First-principles data

crystal, case, functional, remark, calculated electronic band gap (counting any defect levels) [eV]
antipolar orthorhombic ZrO2 (space group Pbca) in which germanium substitutes for 6.25% of the cations by filling consecutive cation layers one at a time (layers normal to b of the polar phase), "stress-free, Zr30Ge2O64 cell", HSE06 on r2SCAN+rVV10 geometries, not checked against measurements, 5.24